| crystal | symmetry | case | functional | energy of the lowest plasmon for the best-conducting or the mean polarisation [eV] |
|---|---|---|---|---|
| orthorhombic Nb3GeC | Cmcm | wavelength: 633, thickness: 10 | PBEsol, for the best-conducting or the mean polarisation | 20.05 |